{"formula": "ZnInGaO₄", "sg": "No. 160", "case": "As incorporated on the In sublattice (AsIn), ordered model, neutral, 1e20 defects/cm³, averaged over directions", "xc": "r2SCAN + T-matrix and Boltzmann transport", "remark": "this method missed its lab check; the real, disordered material conducts heat much less well", "300 K lattice thermal conductivity with phonon MFPs boundary-limited to 20 nm [W/mK]": 5.02, "300 K lattice thermal conductivity with phonon MFPs boundary-limited to 100 nm [W/mK]": 8.48, "300 K lattice thermal conductivity with phonon MFPs boundary-limited to 1000 nm [W/mK]": 14.3}
{"formula": "GaN", "case": "Fe incorporated on the Ga sublattice (FeGa), charge +1, 4 unpaired electrons, no free-carrier scattering, 1e20 defects/cm³", "xc": "PBEsol (partly with r2SCAN force constants) + T-matrix and Boltzmann transport", "remark": "the same calculation in r2SCAN missed its lab check on dopants that give free carriers; the defect's scattering is probably a little low; leaves out scattering by the defect's spin or reorientation; from a small supercell, whose images affect the defect strongly; sensitive to a small gap between the defect's levels", "in-plane (⊥ c) lattice thermal conductivity at 300 K [W/mK]": 115, "lattice thermal conductivity along the c axis at 300 K [W/mK]": 103}
{"formula": "α-Al₂O₃", "case": "C incorporated on the Al sublattice (CAl), charge +1, C relaxed off the site, no free-carrier scattering, averaged over directions", "xc": "PBEsol (partly with r2SCAN force constants) + T-matrix and Boltzmann transport", "remark": "the same calculation in r2SCAN missed its lab check on dopants that give free carriers; the defect's scattering is probably a little low", "lattice thermal conductivity at 300 K for a defect concentration of 1 × 10¹⁷ cm⁻³ [W/mK]": 36.4, "κ_ph (T = 300 K, n_def = 1 × 10¹⁸ cm⁻³) [W/mK]": 36.3, "κ_L at 300 K with 1 × 10¹⁹ defects/cm³ [W/mK]": 35.2, "κ_L at 300 K with 1 × 10²⁰ defects/cm³ [W/mK]": 28.1, "phonon thermal conductivity at 300 K and a defect density of 1 × 10²¹ cm⁻³ [W/mK]": 14.9}
{"formula": "β-Ga₂O₃", "sg": "No. 12", "case": "As incorporated on the Ga sublattice (AsGa), octahedral Ga site, neutral, 1e20 defects/cm³, averaged over directions", "xc": "HSE06 (partly with r2SCAN force constants) + T-matrix and Boltzmann transport", "remark": "the same calculation in r2SCAN missed its lab check", "300 K lattice thermal conductivity with phonon MFPs boundary-limited to 20 nm [W/mK]": 5.12, "300 K lattice thermal conductivity with phonon MFPs boundary-limited to 100 nm [W/mK]": 8.00, "300 K lattice thermal conductivity with phonon MFPs boundary-limited to 1000 nm [W/mK]": 12.0}
{"formula": "zinc-blende AlP", "sg": "F-43m", "case": "Zn on Al's site, charge -1, no free-carrier scattering, 1e20 defects/cm³", "xc": "r2SCAN + T-matrix and Boltzmann transport", "remark": "this method missed its lab check on dopants that give free carriers; the defect's scattering is probably a little low", "300 K lattice thermal conductivity with phonon MFPs boundary-limited to 20 nm [W/mK]": 11.1, "300 K lattice thermal conductivity with phonon MFPs boundary-limited to 100 nm [W/mK]": 22.6, "300 K lattice thermal conductivity with phonon MFPs boundary-limited to 1000 nm [W/mK]": 38.4}
{"formula": "zinc-blende AlAs", "sg": "F-43m", "case": "interstitial Mg, charge +2, no free-carrier scattering, 1e20 defects/cm³", "xc": "HSE06 (partly with r2SCAN force constants) + T-matrix and Boltzmann transport", "remark": "the same calculation in r2SCAN missed its lab check on dopants that give free carriers; the defect's scattering is probably a little low", "300 K lattice thermal conductivity with phonon MFPs boundary-limited to 20 nm [W/mK]": 6.75, "300 K lattice thermal conductivity with phonon MFPs boundary-limited to 100 nm [W/mK]": 15.2, "300 K lattice thermal conductivity with phonon MFPs boundary-limited to 1000 nm [W/mK]": 33.2}
{"formula": "4H-SiC", "sg": "No. 186", "case": "Nb incorporated on the Si sublattice (NbSi), 4H polytype, quasi-cubic (k) Si site, charge +1, no free-carrier scattering, averaged over directions", "xc": "r2SCAN + T-matrix and Boltzmann transport", "remark": "this method missed its lab check on dopants that give free carriers; the defect's scattering is probably a little low", "lattice thermal conductivity at 300 K for a defect concentration of 1 × 10¹⁷ cm⁻³ [W/mK]": 426, "κ_ph (T = 300 K, n_def = 1 × 10¹⁸ cm⁻³) [W/mK]": 403, "κ_L at 300 K with 1 × 10¹⁹ defects/cm³ [W/mK]": 315, "κ_L at 300 K with 1 × 10²⁰ defects/cm³ [W/mK]": 171}
{"formula": "rutile GeO2", "sg": "P42/mnm", "case": "Y on Ge's site, charge -1, no free-carrier scattering, 1e20 defects/cm³, averaged over directions", "xc": "HSE06 (partly with r2SCAN force constants) + T-matrix and Boltzmann transport", "remark": "the same calculation in r2SCAN missed its lab check on dopants that give free carriers", "phonon thermal conductivity at 300 K with the defect's mass mismatch but unchanged force constants [W/mK]": 51.8}
{"formula": "β-Si₃N₄", "sg": "No. 176", "case": "vacancy on Si's site, charge -4, no free-carrier scattering, 1e20 defects/cm³, averaged over directions", "xc": "PBEsol (partly with r2SCAN force constants) + T-matrix and Boltzmann transport", "remark": "the same calculation in r2SCAN missed its lab check on dopants that give free carriers; the defect's scattering is probably a little low; this method makes the pure crystal's conductivity far too high; a lower structure may have been missed; this charge state may not be the stable one", "300 K lattice thermal conductivity with phonon MFPs boundary-limited to 20 nm [W/mK]": 14.2, "300 K lattice thermal conductivity with phonon MFPs boundary-limited to 100 nm [W/mK]": 24.6, "300 K lattice thermal conductivity with phonon MFPs boundary-limited to 1000 nm [W/mK]": 42.2}
{"formula": "zinc-blende InAs", "sg": "F-43m", "case": "Si on In's site, charge +1, no free-carrier scattering, 1e20 defects/cm³", "xc": "HSE06 (partly with r2SCAN force constants) + T-matrix and Boltzmann transport", "remark": "the same calculation in r2SCAN missed its lab check on dopants that give free carriers", "phonon thermal conductivity at 300 K with the defect's mass mismatch but unchanged force constants [W/mK]": 22.0}
{"formula": "MgO", "xc": "HSE06 (partly with r2SCAN force constants) + Boltzmann transport (3- and 4-phonon scattering)", "remark": "not checked against measurements", "lattice thermal conductivity at 300 K without isotope scattering [W/mK]": 62.1}
{"formula": "C", "sg": "No. 227", "case": "Cu on a lattice site (CuC), neutral, 3 unpaired electrons, 1e20 defects/cm³", "xc": "PBEsol (partly with r2SCAN force constants) + T-matrix and Boltzmann transport", "remark": "the same calculation in r2SCAN missed its lab check; leaves out scattering by the defect's spin or reorientation; from a small supercell, whose images affect the defect strongly", "phonon thermal conductivity at 300 K with the defect's mass mismatch but unchanged force constants [W/mK]": 643, "κ_lat at 300 K with the defect modeled as a pure force-constant perturbation [W/mK]": 897}
{"formula": "AlN", "case": "W incorporated on the Al sublattice (WAl), charge +3, no free-carrier scattering, averaged over directions", "xc": "HSE06 (partly with r2SCAN force constants) + T-matrix and Boltzmann transport", "remark": "the same calculation in r2SCAN missed its lab check on dopants that give free carriers; the defect's scattering is probably a little low", "lattice thermal conductivity at 300 K for a defect concentration of 1 × 10¹⁷ cm⁻³ [W/mK]": 337, "κ_ph (T = 300 K, n_def = 1 × 10¹⁸ cm⁻³) [W/mK]": 314, "κ_L at 300 K with 1 × 10¹⁹ defects/cm³ [W/mK]": 224, "κ_L at 300 K with 1 × 10²⁰ defects/cm³ [W/mK]": 86.9}
{"formula": "zinc-blende BAs", "case": "C incorporated on the B sublattice (CB), charge +1, no free-carrier scattering, 1e20 defects/cm³", "xc": "PBEsol (partly with r2SCAN force constants) + T-matrix and Boltzmann transport", "remark": "the same calculation in r2SCAN missed its lab check on dopants that give free carriers", "300 K lattice thermal conductivity with phonon MFPs boundary-limited to 20 nm [W/mK]": 23.6, "300 K lattice thermal conductivity with phonon MFPs boundary-limited to 100 nm [W/mK]": 96.8, "300 K lattice thermal conductivity with phonon MFPs boundary-limited to 1000 nm [W/mK]": 384}
{"formula": "zinc-blende BN", "case": "Ge incorporated on the B sublattice (GeB), charge +1, no free-carrier scattering, 1e20 defects/cm³", "xc": "r2SCAN + T-matrix and Boltzmann transport", "remark": "this method missed its lab check on dopants that give free carriers; the defect's scattering is probably a little low", "κ_lat at 300 K with the defect modeled as a pure force-constant perturbation [W/mK]": 597}
{"formula": "zinc-blende BP", "case": "Sb incorporated on the B sublattice (SbB), neutral", "xc": "r2SCAN + T-matrix and Boltzmann transport", "remark": "this method missed its lab check; rough, as its electronic state depends on the k-points", "lattice thermal conductivity at 300 K for a defect concentration of 1 × 10¹⁷ cm⁻³ [W/mK]": 469, "κ_ph (T = 300 K, n_def = 1 × 10¹⁸ cm⁻³) [W/mK]": 444, "κ_L at 300 K with 1 × 10¹⁹ defects/cm³ [W/mK]": 330, "κ_L at 300 K with 1 × 10²⁰ defects/cm³ [W/mK]": 125}